Calculated properties

formula & symmetry & theory & result \\
\hline
ZnHfCa & P4/nmm, no. 129 & r²SCAN & C11 86.8 GPa; C12 36.4 GPa; C13 35.3 GPa; C33 87.5 GPa; C44 21.1 GPa; C66 43.9 GPa \\
Y4MgZnAl2 & R-3m & r²SCAN & C11 131 GPa; C12 35.6 GPa; C13 18.2 GPa; C33 149 GPa; C44 36.5 GPa; C14 -18.1 GPa \\
TbNiAl & P-62m & r²SCAN & C11 138 GPa; C12 62.5 GPa; C13 87.1 GPa; C33 137 GPa; C44 57.3 GPa \\
barium monoferrite (Fe$_{2}$BaS$_{4}$) & - & r²SCAN & C16 -9.2 GPa \\
Y2Pd3AuSi4 & P-4m2 & r²SCAN & C11 209 GPa; C12 73.9 GPa; C13 117 GPa; C33 225 GPa; C44 69.1 GPa; C66 46.2 GPa \\
Fe2NbTe3 & P21/m & r2SCAN+rVV10 & C44 34.4 GPa; C55 21.6 GPa; C66 16.0 GPa; C15 4.2 GPa; C25 4.5 GPa; C35 22.4 GPa \\
In$_{2}$Pt$_{4}$Sr$_{3}$ & C2/m, no. 12 & r²SCAN & C11 91.3 GPa; C12 49.9 GPa; C13 47.7 GPa; C22 135 GPa; C23 74.2 GPa; C33 113 GPa \\
Cu$_{3}$Pd$_{7}$ & C2/m, no. 12 & r²SCAN & C46 3.3 GPa \\
Mo$_{2}$NbTi$_{8}$ & C2/m, no. 12 & r²SCAN & C11 167 GPa; C12 106 GPa; C13 106 GPa; C22 158 GPa; C23 106 GPa; C33 155 GPa \\
Ga$_{2}$CuTi & P4/mmm, no. 123 & r²SCAN & C11 210 GPa; C12 93.5 GPa; C13 86.5 GPa; C33 222 GPa; C44 86.5 GPa; C66 83.0 GPa \\
ZrGe2O6 & P-31m & r²SCAN & C11 425 GPa; C12 171 GPa; C13 157 GPa; C33 328 GPa; C44 149 GPa; C15 38.3 GPa \\
ordered SrIn$_{0.5}$Ga$_{3.5}$ & P$\bar{4}$m2, no. 115 & r²SCAN & C11 80.6 GPa; C12 51.1 GPa; C13 29.8 GPa; C33 119 GPa; C66 32.2 GPa \\
LiPdPaTe3 & P21/m & r2SCAN+rVV10 & C46 -3.1 GPa \\
Co$_{2}$Ba$_{2}$Ge$_{2}$N & P$\bar{1}$, no. 2 & r²SCAN & C24 6.7 GPa; C25 2.6 GPa; C26 -9.6 GPa; C34 4.3 GPa; C35 0.4 GPa; C36 5.1 GPa \\
La$_{2}$GeSb & Cmcm, no. 63 & r2SCAN+rVV10 & C11 119 GPa; C12 29.1 GPa; C13 61.0 GPa; C22 100 GPa; C23 20.3 GPa; C33 99.7 GPa \\
TmAl & Pbcm & r²SCAN & C44 46.5 GPa; C55 37.0 GPa; C66 57.6 GPa \\